## Rb2AlGaSiGe [Cm]
PET-MAD-S 1.6 (machine-learned potential) results
B0: 33 GPa

## beta-BeO
GGA-PBEsol results
B0: 204 GPa
expt.: BeO (P63mc): bulk modulus = 224 GPa (room temperature or extrapolated to static limit)

## Ga₂Al₂PBi₃ [P3m1]
GGA-PBEsol results
B0: 48 GPa

## ordered Ta₂Si₀.₂₅Ge₀.₇₅ [P422]
GGA-PBEsol results
B0: 218 GPa